Calculated properties

DFT (PBEsol) gives Ge_Ga (site 2 of 4) in InGa2AsSb2 (space group P3m1, No. 156) (1 out of 12) (remark: doubtful) a substitution energy E_sub of 0.81 eV.
r2SCAN+SOC gives Ag_Bi in Zr6BiSb (space group Pm-3, No. 200) (1 out of 4) a DOS within ~0.4 eV of E_F of 1.190 states/eV per atom.
r2SCAN+D3(BJ)-ATM gives neutral Vac_Zn (site 5 of 7) in CdZn7S6Se2 (space group P1, No. 1) (32 atoms/cell) a total spin magnetic moment of the cell of 1.944 Bohr magnetons and a largest single-site spin moment (m_max) of 0.328 Bohr magnetons.
HSEsol predicts that Mn2GeI6 (space group P-31m, No. 162) (remark: not the ground state) has a calculated band-gap energy of 3.18 eV.
PET-OMAD-S (machine-learned potential) gives In5N4P (space group R3m) a lowest q = 0 optical phonon frequency ν_opt (minus sign if imaginary) of 39.95 cm^-1.
r2SCAN meta-GGA predicts that Cs_Rb in RbBe2F5 (space group C2, No. 5) (doped with 12.5% cesium) has a calculated largest E_g near the Fermi energy of 8.107 eV and a calculated occupied-unoccupied gap of 8.107 eV.
r2SCAN+D3(BJ) predicts that neutral Vac_Se (site 4 of 5) in ZrSn4Se10 (space group P-3m1, No. 164) (45 atoms/cell) has an average outward movement of the atoms coordinating the defect site of 0.086 Å and a greatest distance moved by any host atom of 0.536 Å.
MS0 predicts that Nb2Ru3Al (space group P4/mmm) has a DOS within ~0.2 eV of E_F of 0.667 states/eV per atom.